When the gas-phase dissociative ionization e⁻ + As(OEt)3 → As(OEt)2 + OEt⁺ (rearranged) + 2 e⁻ is calculated with ωB97M-V//ωB97X-D3(BJ) (remark: not checked against measurements), the thermochemical threshold at 0 K is 9.53 eV.

When the gas-phase DEA reaction InFI2 + e⁻ → InI2⁻ + F is calculated with PBE0-D3(BJ)//ωB97X-D3(BJ) (remark: not checked against measurements), the thermochemical threshold at 0 K is 1.08 eV.